Computed values

amorphous In-Ga-O with In:Ga = 1:5, Ga atom (bonded to 5 O; 3.89 Å from the defect) at an O vacancy holding one H (charge +1; as H on metal; the missing O was bonded to 3 Ga; nearest metals Ga at 1.9 Å, Ga at 2.2 Å, Ga at 2.5 Å, Ga at 3.4 Å and Ga at 3.4 Å) / LAK on r2SCAN geometries (remark: such values missed their lab check; a learned potential made the glass; includes a lasting rearrangement of the glass) / gallium-71 quadrupolar coupling C_Q: 20.9 MHz
amorphous In-Ga-O with In:Ga = 1:2, Ga atom (bonded to 4 O; to 5 O without the defect; 3.36 Å from the defect) at an O vacancy (charge 0; the missing O was bonded to 3 Ga; nearest metals Ga at 1.5 Å, Ga at 1.6 Å, Ga at 2.6 Å, In at 3.1 Å and Ga at 3.4 Å) / HSE06 on r2SCAN geometries (remark: such values missed their lab check; a learned potential made the glass) / gallium-71 quadrupolar coupling C_Q: 15.2 MHz
In-Ga-Zn oxide (amorphous, 2:3:1 metal atomic ratio), Ga atom (bonded to 4 O; 3.69 Å from the defect) at interstitial H (charge -1; as a hydroxyl; nearest metals Ga at 2.3 Å, In at 2.7 Å, In at 2.8 Å, In at 3.1 Å and Ga at 3.2 Å) / r2SCAN (remark: such values missed their lab check; a learned potential made the glass; it may ionize in a larger cell; metals trap two of the electrons, and in HSE06 such forms are almost never as stable as charge +1) / gallium-71 quadrupolar coupling C_Q: 15.7 MHz / quadrupolar asymmetry parameter ηQ: 0.21
In-Ga-Zn oxide (amorphous, 1:4:1 metal atomic ratio), Ga atom (bonded to 5 O; 2.80 Å from the defect) at an O vacancy holding two H (charge +2; as one H on metal and a hydroxyl; the missing O was bonded to 1 In, 1 Ga and 1 Zn; nearest metals Ga at 2.0 Å, In at 2.2 Å, Zn at 2.2 Å, Ga at 3.2 Å and Ga at 3.8 Å) / LAK on r2SCAN geometries (remark: such values missed their lab check; a learned potential made the glass) / gallium-71 quadrupolar coupling C_Q: 17.6 MHz
amorphous Ga-Zn-O with Ga:Zn = 2:1, Ga atom (bonded to 4 O; 3.64 Å from the defect) at interstitial H (charge -1; as a hydroxyl; nearest metals Ga at 2.4 Å, Zn at 2.5 Å, Zn at 3.1 Å, Ga at 3.1 Å and Zn at 3.2 Å) / r2SCAN (remark: such values missed their lab check; a learned potential made the glass; it may ionize in a larger cell; metals trap two of the electrons) / gallium-71 quadrupolar coupling C_Q: -16.8 MHz / quadrupolar asymmetry parameter ηQ: 0.67
In-Ga-Zn oxide (amorphous, 2:1:2 metal atomic ratio), Ga atom (bonded to 5 O; 3.56 Å from the defect) at an O vacancy (charge +2; the missing O was bonded to 3 In and 1 Zn; nearest metals Zn at 2.0 Å, In at 2.2 Å, In at 2.6 Å, Zn at 2.8 Å and In at 3.2 Å) / HSE06 on r2SCAN geometries (remark: such values missed their lab check; a learned potential made the glass) / gallium-71 quadrupolar coupling C_Q: -16.0 MHz
amorphous Ga-Zn-O with Ga:Zn = 5:1, Ga atom (with a share of the trapped electrons; neighbours O at 1.90, 1.93 and 2.04 Å; nearest metal Ga at 2.51 Å; 2.11 Å from the defect) at an O vacancy holding one H (charge -1; as H on metal; the missing O was bonded to 3 Ga; nearest metals Ga at 1.6 Å, Ga at 2.1 Å, Ga at 2.2 Å, Zn at 3.2 Å and Ga at 3.6 Å) / HSE06 on r2SCAN geometries (remark: such values missed their lab check; a learned potential made the glass; metals trap two of the electrons) / gallium-71 quadrupolar coupling C_Q: 34.6 MHz / quadrupolar asymmetry parameter ηQ: 0.25
amorphous In-Ga-Zn oxide (In:Ga:Zn = 1:2:1), Ga atom (bonded to 4 O at 1.81 to 1.87 Å) (the higher in coupling of 2 such), defect-free, quenched sample 6 / LAK on r2SCAN geometries (remark: such values missed their lab check; a learned potential made the glass) / gallium-71 quadrupolar coupling C_Q: 15.6 MHz
am-Ga2O3, Ga atom (bonded to 4 O at 1.81 to 1.89 Å), quenched sample no. 6, free of defects / r2SCAN with semicore states (remark: such values missed their lab check; a learned potential made the glass) / gallium-71 quadrupolar coupling C_Q: -20.3 MHz
In-Ga-Zn oxide (amorphous, 3:2:1 metal atomic ratio), Ga atom (bonded to 4 O; 2.47 Å from the defect) at interstitial H (charge +1; as a hydroxyl; nearest metals Ga at 2.5 Å, In at 2.7 Å, Zn at 2.8 Å, Ga at 3.1 Å and In at 3.1 Å) / r2SCAN (remark: such values missed their lab check; a learned potential made the glass; includes a lasting rearrangement of the glass) / gallium-71 quadrupolar coupling C_Q: -11.8 MHz / quadrupolar asymmetry parameter ηQ: 0.81
amorphous In-Ga oxide (In:Ga = 1:1), Ga atom (bonded to 5 O at 1.86 to 2.17 Å), defect-free, quenched sample 8 / LAK on r2SCAN geometries (remark: such values missed their lab check; a learned potential made the glass) / gallium-71 quadrupolar coupling C_Q: -15.1 MHz
amorphous Ga-Zn-O with Ga:Zn = 1:2, Ga atom (bonded to 4 O; 2.64 Å from the defect) at interstitial H (charge +1; as a hydroxyl; nearest metals Zn at 2.4 Å, Zn at 2.5 Å, Ga at 2.6 Å, Zn at 2.7 Å and Ga at 3.4 Å) / LAK on r2SCAN geometries (remark: such values missed their lab check; a learned potential made the glass; includes a lasting rearrangement of the glass; the sign means little, as η is near 1) / gallium-71 quadrupolar coupling C_Q: -7.5 MHz
low-density amorphous InGaZnO4 (5.24 g/cm³), Ga atom (bonded to 4 O; 3.36 Å from the defect) at an O vacancy with one H 2.5 Å away (charge -1; as H on metal; the missing O was bonded to 1 In and 2 Zn; the metals nearest to the vacant site are Zn at 1.2 Å, In at 1.9 Å, Zn at 2.8 Å, Ga at 3.1 Å and Ga at 3.4 Å) / r2SCAN (remark: such values missed their lab check; a learned potential made the glass; metals trap two of the electrons, and in HSE06 such forms are almost never as stable as charge +1) / gallium-71 quadrupolar coupling C_Q: 7.4 MHz / quadrupolar asymmetry parameter ηQ: 0.83
amorphous In-Ga-O with In:Ga = 2:1, Ga atom (bonded to 6 O; 3.67 Å from the defect) at an O vacancy holding one H (charge -1; as H on metal; the missing O was bonded to 2 In and 2 Ga; nearest metals In at 1.9 Å, Ga at 1.9 Å, Ga at 2.1 Å, In at 2.6 Å and Ga at 3.5 Å) / HSE06 on r2SCAN geometries (remark: such values missed their lab check; a learned potential made the glass; metals trap two of the electrons, and in HSE06 such forms are almost never as stable as charge +1; the sign means little, as η is near 1) / gallium-71 quadrupolar coupling C_Q: -16.6 MHz
In-Ga-Zn oxide (amorphous, 1:3:2 metal atomic ratio), Ga atom (bonded to 5 O; 3.06 Å from the defect) at interstitial H (charge -1; as H on metal; nearest metals Ga at 1.6 Å, Zn at 1.8 Å, Ga at 3.1 Å, In at 3.2 Å and Ga at 3.3 Å) / r2SCAN (remark: such values missed their lab check; a learned potential made the glass; usually not the lowest form at this charge) / gallium-71 quadrupolar coupling C_Q: -29.8 MHz / quadrupolar asymmetry parameter ηQ: 0.81
In-Ga-Zn oxide (amorphous, 1:3:6 metal atomic ratio), Ga atom (neighbours O at 1.79, 1.83, 1.89 and 1.93 Å; nearest metal Zn at 3.16 Å; 2.5 Å from the defect) at interstitial H (charge +1; as a hydroxyl; nearest metals Ga at 2.5 Å, Zn at 2.6 Å, In at 3.0 Å, Zn at 3.0 Å and Zn at 3.1 Å) / HSE06 on r2SCAN geometries (remark: such values missed their lab check; a learned potential made the glass) / gallium-71 quadrupolar coupling C_Q: 17.5 MHz / quadrupolar asymmetry parameter ηQ: 0.61